Interstitial Cl (Cl$_{i}$) in polar orthorhombic zirconium oxide was studied in r2SCAN, where its Bader charge of the Cl atom (defect charge -4) equals -0.70 e.
Cl on O's site in MgZnO2 [Pmc21] (an ordered alloy, on the 2a site with 2 Mg + 2 Zn neighbours at a mean 1.98 Å) was studied in r2SCAN, where its Bader charge of the Cl atom (defect charge +1) equals -0.77 e.